Computed values

Compound & Space group & Case & Functional & Remark & Result \\
\hline
Al$_{0.67}$Sc$_{0.33}$N (wurtzite, compensated vacancies, cation sites 2.08% vacant, N sites 2.08% vacant) & - & unstressed, disorder represented by a single Al$_{31}$Sc$_{16}$N$_{47}$ quasirandom cell & r2SCAN+rVV10 & - & mean Bader charge of Al 2.49 e; mean Bader charge of Sc 1.89 e; mean Bader charge of N -2.28 e \\
β-Si$_{3}$N$_{4}$ (0001) surface with NH$_{2}$ and NH densities of 6.0 and 6.0 nm⁻², respectively & - & reaction Hf-N-H* + TaCl5 → Hf-N-TaCl4* + HCl (next cycle's ligand exchange; following N-H* + HfCl4 → N-HfCl3* + HCl and then N-HfCl3* + NH3 → N-HfCl2(NH2)* + HCl and then N-HfCl2(NH2)* + NH3 → N-HfCl(NH2)2* + HCl and then N-HfCl(NH2)2* + NH3 → N-Hf(NH2)3* + HCl; the grafted Hf is bonded to one N and two NH2 of the surface), 1.50 nm² slab cell & rev-vdW-DF2//r2SCAN+rVV10 & not checked against measurements; other bonds change too & adsorption energy before reaction (negative if bound) -2.32 eV \\
ZrSiO4 & I41/amd & vacancy of Si, charge -1, spin 1/2, about C1 symmetry, nucleus: Zr with 8 O at 2.10 to 2.28 Å, 3.1 Å from the atom with the most spin & DD-PBE0 on HSE06 geometries & the state is in doubt & quadrupole coupling eQVzz/h of ⁹¹Zr -14.0 MHz; net spin on the atom (in its Voronoi cell) 0.003 electrons \\
clean molybdenum (110) surface & - & reaction MoO2Cl2 → MoOCl2* + O* at a full inhibitor layer of methanethiol (bound by MeSH → CH3S* + ½ H2; 7.8 per nm²), surface cell area 1.54 nm², p = 10 Pa & transition-state theory on rev-vdW-DF2//r2SCAN+rVV10 & not checked against measurements; from a constrained structure, not a true saddle; the adsorbed precursor is ionized, so this holds only at about one per cell; the top may be a constrained point on the way into the layer; with estimated vibrations & Arrhenius activation energy of the reaction from the adsorbed state (400 °C) 0.92 eV; log10 of the rate constant of the reaction from the adsorbed state in s⁻¹ (400 °C) 5.3; log10 of the forward rate per site in s⁻¹, ignoring the reverse reaction (400 °C) -0.7 \\
gas-phase ion-pair formation e⁻ + WOCl4(NHMe2) → WOCl4⁻ + HNMe2⁺ + e⁻ & - & - & B2GP-PLYP-D3(BJ)//ωB97X-D3(BJ) & not checked against measurements & thermochemical threshold energy at 0 K 5.84 eV \\
a-In–Ga–Zn–O with cation ratio In:Ga:Zn = 1:1:2 & - & O atom (bonded to 1 In and 2 Zn; 2.93 Å from the defect) at interstitial H (charge -1; as H on metal; nearest metals Zn at 1.7 Å, Zn at 1.7 Å, Zn at 2.7 Å, In at 2.9 Å and Zn at 3.0 Å) & LAK on r2SCAN geometries & such values missed their lab check; a learned potential made the glass; usually not the lowest form at this charge & quadrupole coupling C_Q of ¹⁷O 5.36 MHz \\
the reaction Ru(tmm)(CO)2* → Ru(CO)2* + tmm* on Ru(10-11) & - & tmm: trimethylenemethane & RPBE//rev-vdW-DF2 & - & activation barrier from the adsorbed reactant 0.41 eV \\
gas-phase reaction Sn(nacnac)2 → Sn(nacnac) + nacnac & - & nacnac: N,N'-dimethyl-2,4-pentanediiminato & PBE0-D3(BJ) & - & shortest Sn-N distance to the leaving ligand in the reactant 2.198 Å; longest Sn-N distance to the leaving ligand in the reactant 2.340 Å; total Wiberg-Mayer bond order to the leaving ligand 0.97; Bader charge on the leaving ligand in the reactant -0.63 e; electronic dissociation energy to unrelaxed fragments 357 kJ/mol \\
formation of SiHF* and an adsorbed hydrogen atom from SiH$_{2}$F* on silicon-terminated C49-type TiSi$_{2}$(021) (Miller indices for a < c < b) & - & - & rev-vdW-DF2 & the surface itself rearranges & Si-H distance in the transition state (breaking bond) 1.79 Å; magnitude of the transition state's imaginary frequency (rigid slab) 251 cm-1; net Bader charge on the adsorbate in the transition state -0.51 e; zero-point correction to the forward barrier -0.09 eV \\
single Ru adatom on monolayer MoS2 under 3% of biaxial tension & - & - & transition-state theory on PBEsol with r2SCAN+rVV10's prefactor & the same calculation in r2SCAN+rVV10 missed its lab check on barriers & rate per path of hopping in the easiest direction (25 °C) 0.0017 s⁻¹; rate per path of hopping in the easiest direction (100 °C) 2.1 s⁻¹; rate per path of hopping in the easiest direction (250 °C) 7600 s⁻¹; rate per path of hopping in the easiest direction (400 °C) 700000 s⁻¹ \\
a-In–Ga–Zn–O with cation ratio In:Ga:Zn = 2:1:1 & - & O atom (neighbours Zn at 1.90 Å (which has 3 O), In at 2.10 Å (4 O), Ga at 2.16 Å (4 O), In at 2.37 Å (6 O); 2.61 Å from the defect) at an O vacancy (charge +1; the missing O was bonded to 1 In, 1 Ga and 1 Zn; nearest metals Ga at 1.8 Å, In at 2.3 Å, Zn at 2.6 Å, Ga at 3.4 Å and Zn at 3.5 Å) & r2SCAN meta-GGA & not checked against measurements; a learned potential made the glass; it may ionize in a larger cell; this form is never the stable one in HSE06 & isotropic ¹⁷O hyperfine coupling -122 MHz; principal ¹⁷O hyperfine value (smallest in size) -106 MHz; principal ¹⁷O hyperfine value (middle in size) -107 MHz; principal ¹⁷O hyperfine value (largest in size) -154 MHz \\
a-In–Ga–Zn–O with cation ratio In:Ga:Zn = 1:3:2 & - & Ga atom (bonded to 4 O; 2.66 Å from the defect) at an O vacancy holding one H (charge +1; as H on metal; the missing O was bonded to 1 In, 1 Ga and 1 Zn; nearest metals Zn at 1.8 Å, In at 2.2 Å, Ga at 2.7 Å, Zn at 3.3 Å and Zn at 3.7 Å) & HSE06 on r2SCAN geometries & such values missed their lab check; a learned potential made the glass & quadrupole coupling C_Q of ⁷¹Ga 19.4 MHz \\
[Ti(H$_{3}$SiO$_{4}$)(OH)$_{2}$(H$_{2}$O)$_{3}$]⁺ dissolved in water & - & distorted octahedral, singlet, ligand bound by 1 O, protonated at O ×3; ligand, in any protonation state: silicate & B3LYP-D4/C-PCM with no outer waters & - & O-H bond length of the most positive H 0.972 Å; zero-point energy 387.4 kJ/mol; coordination number of Ti 6 \\
Si0.5Ge0.5(100)-(2×1), with one H on each dimer atom & - & reaction PH3 → PH2* + H* (opening one of the surface's Si-Ge bonds), 1.22 nm² cell, gas at 10 Pa & transition-state theory on ωB97M-V//r2SCAN+rVV10 & r2SCAN+rVV10 missed its lab check on sticking probabilities; one random arrangement of the alloy; the product can fall back, so it assumes a further step that takes 1 s & log10 of the net rate per site in s⁻¹, ignoring competing reactions (150 °C) -18.3; log10 of the net rate per site in s⁻¹, ignoring competing reactions (250 °C) -14.6; log10 of the net rate per site in s⁻¹, ignoring competing reactions (350 °C) -12.0; log10 of the net rate per site in s⁻¹, ignoring competing reactions (450 °C) -10.2 \\
t-hafnium(IV) oxide & - & Cu incorporated on the Hf sublattice & HSE06 hybrid DFT & this charge state isn't settled & distance from the Cu atom to its nearest neighbour, O (charge +7) 1.78 Å; displacement of the Cu atom from the lattice site (charge +7) 0.96 Å; distance from the Cu atom to its nearest neighbour, O (charge +6) 1.79 Å; displacement of the Cu atom from the lattice site (charge +6) 0.87 Å; distance from the Cu atom to its nearest neighbour, O (charge -2) 1.95 Å; displacement of the Cu atom from the lattice site (charge -2) 0.32 Å \\
CoSi2 & Fm-3m & interstitial Nb & r2SCAN meta-GGA & - & relaxation volume (192-site supercell) 17.9 Å³; distance from the defect atom to the nearest Si atom 2.51 Å; Bader charge of the Nb defect atom 1.00 e \\
amorphous SiO$_{2}$ (OH/Si = 1/6, modeled as Si$_{36}$O$_{75}$H$_{6}$) & - & reaction Si-O + HF → Si-F + H-O of one molecule with one Si-O bond, representative scissile bond of 1.62 Å, attacked Si center 4-fold coordinated by O, departing O 2-fold by Si with a bond angle of 131° & PBE0-D3(BJ) on r2SCAN+rVV10 geometries & the glass is a bond-switching model; the attacked bond doesn't fully break & theoretical gap of the cell at Γ (at the transition state) 8.02 eV; theoretical gap of the cell at Γ (in the product) 8.06 eV \\
(110)-stacked superlattice of perovskite-structured SrTiO$_{3}$ and BaTiO$_{3}$ & - & 2:2 cation layers per repeat, no external stress & HSE06 on r2SCAN+rVV10 geometries & not checked against measurements & energy relative to 0.5 perovskite SrTiO3 + 0.5 perovskite BaTiO3 21.6 meV per formula unit \\
CrB-type niobium monoboride & - & (010) surface orientation, [001] transport direction, no grain boundaries, purely diffuse surface scattering & r2SCAN + a Boltzmann size-effect model & not checked against measurements; its bulk resistivity comes from a calculation that missed its lab check & square-wire resistivity at 295 K (5 nm wide) 33.6 μΩ cm; square-wire resistivity at 295 K (10 nm wide) 21.0 μΩ cm; square-wire resistivity at 295 K (20 nm wide) 14.5 μΩ cm \\
Cu$_{2}$O(100) with bridging OH at an areal density of 5.6/nm², standing in for copper's native oxide & - & reaction O-H* + TiCl4 → O-TiCl3* + HCl, surface cell area 1.43 nm², p = 10 Pa & transition-state theory on rev-vdW-DF2//r2SCAN+rVV10 & this method missed its lab check on sticking probabilities; other bonds change too; with estimated vibrations & log10 of the reverse rate constant in s⁻¹ (250 °C) 5.2 \\
gas-phase reaction TeH(NHMe) → Te + MeNH2 & - & - & PBE0-D3(BJ) & - & magnitude of the transition state's imaginary frequency 1500 cm-1; Te-H distance in the transition state (breaking bond) 1.743 Å; Te-N distance in the transition state (breaking bond) 2.164 Å; N-H distance in the transition state (forming bond) 1.512 Å \\
a-In–Ga–Zn–O with cation ratio In:Ga:Zn = 10:1:1 & - & In atom (neighbours O at 2.08, 2.15, 2.16 and 2.18 Å; nearest metal In at 2.99 Å; 2.9 Å from the defect) with the most spin in its sphere at an O vacancy holding one H (charge 0; as H on metal; the missing O was bonded to 4 In; nearest metals In at 1.9 Å, In at 2.3 Å, Zn at 2.6 Å, In at 2.8 Å and In at 2.9 Å) & r2SCAN meta-GGA & a learned potential made the glass; it may ionize in a larger cell; this form is never the stable one in HSE06 & net s spin on the atom (in its PAW sphere) 0.089 electrons; net p spin on the atom (in its PAW sphere) 0.073 electrons; net d spin on the atom (in its PAW sphere) 0.010 electrons \\
one Cu atom on suspended single-layer h-BN with a double vacancy & - & adsorbed state, relaxed & r2SCAN+rVV10 & this method missed its lab check & distance from the sheet's mid-plane 0.04 Å \\
reaction Ti(CH3CH(CH2)CH3)(N(CH3)2)2Cl* → Ti(N(CH3)2)2Cl* + CH3CH(CH2)CH3* on Al-terminated Al3Ti(110) & - & - & harmonic transition-state theory on optB88-vdW//rev-vdW-DF2 & the same calculation in rev-vdW-DF2 missed its lab check on barriers & log10 of the forward rate constant in s⁻¹ (200 °C) 8.1; log10 of the forward rate constant in s⁻¹ (300 °C) 9.0; log10 of the forward rate constant in s⁻¹ (400 °C) 9.7; log10 of the backward rate constant in s⁻¹ (300 °C, per site at unit coverages) 2.5 \\
an O vacancy in amorphous InGaZnO4 of low density (5.24 g/cm³) & - & 168-atom sample no. 2, Fermi level at the conduction band minimum, against ½O2 & DD-PBE0 & a learned potential made the glass; not checked against measurements & formation energy at the most stable site (charge +2) 3.36 eV; formation energy at the most stable site (charge 0) 2.19 eV \\
gas-phase reaction PH2(OEt) → PH + EtOH & - & - & CCSD(T)//PBE0-D3(BJ) & not checked against measurements; the products need a change of spin & activation enthalpy at 298 K (one step) 265.3 kJ/mol \\
O vacancy in amorphous Ga–Zn–O with a cation ratio Ga:Zn of 1:2 & - & sample #2, 156 atoms & DD-PBE0 + transition-state theory with r2SCAN prefactors & a learned potential made the glass; not checked against measurements; corrected for the glass's own relaxation & log10 of the defect's diffusivity in cm²/s (charge +2, at 100 °C) -27.6; log10 of the defect's diffusivity in cm²/s (charge +2, at 200 °C) -22.4; log10 of the defect's diffusivity in cm²/s (charge +2, at 300 °C) -19.0; log10 of the defect's diffusivity in cm²/s (charge +2, at 400 °C) -16.5 \\
hydrogenated amorphous silicon carbon nitride (SiCN:H) with 21 at.% H (model composition Si$_{46}$N$_{32}$C$_{26}$H$_{28}$) & - & reaction Si-N + NH3 → Si-NH2 + H-N of one molecule with one Si-N bond, at a representative 1.73 Å Si–N bond, attacked Si coordinated by 1 H, 2 N and 1 C, leaving N by 3 Si at 123° and 126° to the bond & r2SCAN+rVV10 & this method missed its lab check on reaction energies; the glass is a bond-switching model; other bonds change too; this glass's gap and easiest reactions may be those of defects; the attacked bond doesn't fully break & reaction energy (from the free gas and the empty glass, negative if favourable) 1.64 eV \\
Si(100)-(2×1) passivated with one F per dimer atom (two per dimer) & - & etch step (*Si)2(*SiF)Si• + CHF3(g) → (*Si)2(*SiF)SiF + CHF2(g) (the dangling bond taking F from CHF3), lateral cell area of 1.18 nm² & RPBE//r2SCAN+rVV10 & not checked against measurements & adsorption energy before reaction (negative if bound) 0.18 eV; reaction energy (from the separated reactants to the separated products) -0.19 eV; reaction energy (from the separated reactants to the adsorbed products, before desorption) -0.01 eV; desorption energy of the gaseous product -0.19 eV \\
As_2O≡Ga• near Al$_{2}$O$_{3}$ on cation-terminated In$_{0.5}$Ga$_{0.5}$As(001) & - & 0.5 Å into the In0.5Ga0.5As from interface 2, the lower cation-terminated (001) face of In0.5Ga0.5As against Al2O3, total charge 0, reaction: Ga• + HCl → Ga-Cl + H & r2SCAN meta-GGA & one path at one site in one model; the dangling bond's spin starts on another atom; the released atom ends up bonded, not free; the products have a lower arrangement; not checked against measurements & energy of the final state relative to the neutral dangling bond alone and HCl in the gas -1.05 eV \\
Lu-substituted wurtzite AlN (33.3% cation-site substitution) & - & stress-free, one Al$_{32}$Lu$_{16}$N$_{48}$ SQS, most favourable unconstrained ferroelectric reversal path identified in a cell of 48 f.u. & r2SCAN+rVV10 & not checked against measurements & switching barrier 52.2 meV per formula unit \\
CH4 adsorbed on bare monoclinic ZrO2(-111) & - & coverage 0.75 per nm², intact & r2SCAN+rVV10 & - & adsorption energy (negative if bound) -0.29 eV \\